Crystal; Symmetry; System; Theory; Density of electronic states g(E) within roughly 0.4 eV on either side of the Fermi level [states/eV per atom]; ΔE vs. the undeformed cell [meV atom⁻¹]; Mean in-plane normal stress in the tension-positive convention [GPa]
NbWMo₂Se₈; No. 156; under biaxial strain of -1% in the (0001) plane; GFN1-xTB (tight binding); 0.283; 1.819; -1.613